Simulation summary

r2SCAN gives TaNbGa2 intermetallic [Pmc2_1] a real relative permittivity (n² − k²) at 633 nm of 4.1 and an imaginary part of the dielectric function at 633 nm of 21.

r2SCAN predicts that La2Ni3AgSn4 intermetallic [P-4m2] has a real relative permittivity (n² − k²) at 633 nm of 1.4 and an imaginary part of the dielectric function at 633 nm of 16.